When the (10-10) face of Ga5InAs6 (P31m) (12.1 Å thick film) is calculated with PBEsol, the ionisation energy is 5.1 eV.